DFT results

[r2SCAN] AgHfO(PO4) (C2/c): zz component of the P electric-field-gradient tensor in its principal axis system = -0.56 ×10²¹ V/m², η of the EFG at P = 0.86